Simulation summary

* monoclinic HfO2, Ru-on-Hf substitution (Ru_Hf), charge -3, spin 1/2, about C1 symmetry, nucleus: Ru with 4 O at 2.02 to 2.13 Å and 1 Hf at 2.67 Å, part of the defect and with the most spin: HSE (remark: transition-metal guests' couplings missed their lab check; this charge is never the stable one; the orbital term is left out, and may be large) isotropic ¹⁰¹Ru hyperfine coupling a -159 MHz, axial ¹⁰¹Ru hyperfine coupling b (A∥ = a + 2b) -24.2 MHz